At the r2SCAN meta-GGA level, Gd₈Lu₇IrO₂₄ (gadolinium lutetium iridium oxide) (space group P1̄) shows a volume of 13.5 Å^3/atom.
At the the study of a defect in DD-RSH-CAM (with r²SCAN's lattice and size correction) level, a Zn_In center in c-indium oxide shows a donor ionisation energy E_C − E_D calculated with DD-RSH-CAM of 1.68 eV, a defect acceptor level above the VBM (DD-RSH-CAM) of 2.02 eV and a DD-RSH-CAM depth of the defect's deepest level from the nearer band edge of 1.68 eV.